First-principles data

Within r²SCAN, Fe2Pd8Sb (C2/m) is found to have a formation energy of -0.2 eV per atom. InGaSe2 (Pmma) was studied in LDA (remark: doubtful: it includes the strain energy of another functional's geometry), where its formation energy equals -0.5 eV per atom. Sr₂Ca₂MgZn₃ (Fmmm, #69) was studied in WC (remark: doubtful: it includes the strain energy of another functional's geometry), where its formation energy equals -0.1 eV per atom. Within HSE06, Pt₃Bi₄Te₂ (P31m, #157) (remark: doubtful: it includes the strain energy of another functional's geometry) is found to have a formation energy of -0.4 eV per atom. Within rVV10, a two-dimensional crystal of niobium tetrafluoride (I4/mmm, #139) (1 monolayer) is found to have a formation energy of -3.0 eV per atom. Within PET-OMat-S (machine-learned potential), AgCu₂PS₄ (Pmn2₁, #31) is found to have a formation energy of -0.3 eV per atom. TiMo3 (P21/m) was studied in PET-MAD-S 1.6 (machine-learned potential), where its formation energy equals -0.2 eV per atom. Ti₂NiAs (P2₁/m, #11) was studied in r²SCAN, where its formation energy equals -0.8 eV per atom. Sr₂Cu₄Ga₃Sn (P-4m2, #115) was studied in PBEsol, where its formation energy equals -0.3 eV per atom. Within LDA, Ti₃MoCo₂SiGe₂ (Pm, #6) (remark: doubtful: it includes the strain energy of another functional's geometry) is found to have a formation energy of -0.7 eV per atom. Within HSE06, RhCo₂NiAl₄ (R-3m, #166) (remark: doubtful: it includes the strain energy of another functional's geometry) is found to have a formation energy of -0.8 eV per atom. IrPt3 (Pm-3m) was studied in r2SCAN+D3(BJ), where its formation energy equals 0.1 eV per atom.